Calculated properties

AgHfGe2 (P4/nmm) was studied in HISS, where its density of states within about 0.4 eV of the Fermi level equals 0.327 states/eV per atom.

The (010) surface of Au3Sb2 (Ibam) (22.7 Å film) was studied in HSE06, where its density of states within about 0.2 eV of the Fermi level equals 0.360 states/eV per atom.

Arsenic at the tin position (AsSn) (site 2 of 4) in Si6CSn4Ge (P1) (site fraction 1/12) was studied in PBEsol, where its substitution energy equals 0.31 eV.

Arsenic at the nitrogen position (AsN) (site 1 of 3) in Al2In2N3P (Pm) (site fraction 1/12) was studied in r2SCAN, where its lattice constant a equals 5.844 Å, its lattice constant b equals 3.506 Å, its lattice constant c equals 6.115 Å, its mean distance from the doped site to its 4 nearest neighbours equals 2.482 Å and its change in volume per atom equals 4.186 %.